crystal	symmetry	theory	result
AuBaBiSe3	P21/m, #11	r²SCAN+rVV10	bulk modulus under hydrostatic loading 40.0 GPa
Cs2MnI2Br4	I4/mmm	r²SCAN+U+rVV10	me* in the ab plane 1.2 m0; c-axis electron effective mass 0.18 m0
Ca3Cu2Mg2Sb4	P-3m1, #164	r²SCAN+rVV10	me* in the ab plane 0.25 m0; c-axis electron effective mass 2.1 m0
PPd3Sr	P4/nmm, #129	r2SCAN	CIE 1976 lightness 76; redness (a*) -2; color parameter b* 5; C* (CIELAB color) 5
Cu2RuSc2	I4/mmm, #139	r2SCAN	principal component of the electric field gradient at the scandium site 0.53 ×10²¹ V/m²; ηQ(Sc) 0.00; Sc quadrupolar coupling magnitude 2.80 MHz; highest Sc NQR frequency 0.601 MHz; principal component of the electric field gradient at the ruthenium site 3.58 ×10²¹ V/m²; ηQ(Ru) 0.00
Al3Co2CuZr3	P-62m, #189	r2SCAN	principal component of the electric field gradient at the zirconium site 6.16 ×10²¹ V/m²; ηQ(Zr) 0.32; Zr quadrupolar coupling magnitude 26.2 MHz; highest Zr NQR frequency 7.71 MHz; principal component of the electric field gradient at the cobalt site 8.48 ×10²¹ V/m²; ηQ(Co) 0.00
In5La2Ni4	Fmmm, #69	r2SCAN	nearest-neighbour bond length d(Ni–In) 2.45 Å; nearest-neighbour bond length d(La–Ni) 3.10 Å
epsilon-GaTe	P-6m2	r²SCAN+rVV10	mean Bader effective charge QB of Ga 0.49 e; mean Bader effective charge QB of Te -0.49 e